When Pr6O8Se [P-31m] is calculated with r2SCAN (remark: 4f moments left out), the net magnetization is 0.00 μB/atom.

We ran LDA on Sn2NbS2 [R3m] and found that its average volume per atom is 21.0 Å^3/atom.

When CaCu2Al3 [P6/mmm] is calculated with r2SCAN, the average volume per atom is 16.9 Å^3/atom.

When NaLiMoO4 [Imma] is calculated with PBEsol (remark: without LO-TO splitting), the top zone-centre optical mode is 896 cm-1.

We ran r2SCAN on Ta5Sb4 [I4/m] and found that its formation energy per atom is -0.21 eV atom⁻¹.

We ran r2SCAN on KTaW2O9 [Cm] and found that its net magnetization is 0.00 μB/atom.

We ran r2SCAN on Bi2SeS2 [R-3m] and found that its electronic dielectric constant is 12.95.

We ran r2SCAN on K2Na7Ca3O4 [R-3m] and found that its formation energy per atom is -1.35 eV atom⁻¹.